DFT results

Task: estimate the r2SCAN+rVV10 result for a surface O atom (bonded to H and Hf, and to Hf of the adsorbate; accepting an H bond from O; 2.1 Å below the adsorbate-free surface's top heavy atom) beside the adsorbed product of the step O-Hf(NMe2)3* + H2O → O-Hf(NMe2)2(OH)* + HNMe2 (earlier: Hf(NMe2)4 binds at O-H and loses NMe2 as HNMe2) on amorphous HfO2 with 6.7 OH per nm² (coverage 0.84 per nm²) (remark: one small patch, and a learned potential made the glass; the product may have lower forms).
Answer: bond length O-H 0.97 Å, bond length O-Hf 2.27 Å, bond length O-Hf (to the adsorbate) 2.18 Å and hydrogen-bond length from H to its acceptor (accepted from O) 1.83 Å